Computed values

Formula	Symmetry	Theory	Result
Ra2PbThO6	R-3	r²SCAN	magnitude of the Th quadrupole coupling constant 390 MHz; max. NQR freq. (Th) 117 MHz; principal component of the electric field gradient at the oxygen site 5.29 ×10²¹ V/m²; EFG asymmetry parameter η at the O site 0.13; magnitude of the O quadrupole coupling constant 3.27 MHz; max. NQR freq. (O) 0.978 MHz
Y4IrTe2Se	P2/m	r²SCAN+rVV10	normalized volume derivative of the magnetic moment, (V/M)(dM/dV) 2.67; B 67.5 GPa
Bi2 Cs2 Ga1 Li1	Ibam	r²SCAN+rVV10	magnitude of the Li quadrupole coupling constant 0.081 MHz; max. NQR freq. (Li) 0.044 MHz; principal component of the electric field gradient at the gallium site 1.03 ×10²¹ V/m²; EFG asymmetry parameter η at the Ga site 0.04; magnitude of the Ga quadrupole coupling constant 4.26 MHz; max. NQR freq. (Ga) 2.13 MHz
Si1 Te1 V1	P4/nmm	r²SCAN+rVV10	real permittivity ε′ at 633 nm 9.5; imaginary part of the dielectric constant at a wavelength of 633 nm 16
Al2 Nb1 Pd1	P4/mmm	r²SCAN	magnitude of the Pd quadrupole coupling constant 88.8 MHz; max. NQR freq. (Pd) 26.6 MHz; principal component of the electric field gradient at the aluminum site -1.03 ×10²¹ V/m²; EFG asymmetry parameter η at the Al site 0.00; magnitude of the Al quadrupole coupling constant 3.65 MHz; max. NQR freq. (Al) 1.09 MHz
Ac1 O2 S1 Sc1	P4mm	r²SCAN	hole effective mass in the ab plane 0.94 m_0; hole effective mass along the c axis 3.2 m_0
ordered GeTe0.5S0.5	P21/m	HSE06	theoretical lowest direct bandgap 1.13 eV; theoretical E_gap with SO coupling 0.83 eV; theoretical direct band gap with SOC 1.10 eV
MgMnN2	R-3m	r²SCAN	average volume of magnesium atoms by Bader partitioning 4.5 Å3; average volume of manganese atoms by Bader partitioning 7.1 Å3; average volume of nitrogen atoms by Bader partitioning 12.3 Å3